DFT results

WGe2 [I4/mmm] by RPA@r2SCAN -> energy relative to the P6222 structure -90.20 meV/atom